Computed values

With rev-vdW-DF2, we obtain for OOH adsorbed on Ir(111) precovered with 1.9 (Cp) per nm² (1.61 nm² cell) (remark: this method missed its lab check on clean surfaces; an adsorbed state may be short-lived; the layer has a lower arrangement that the search missed) a reaction energy of formation from gaseous H$_{2}$O and gaseous H$_{2}$ of 2.95 eV.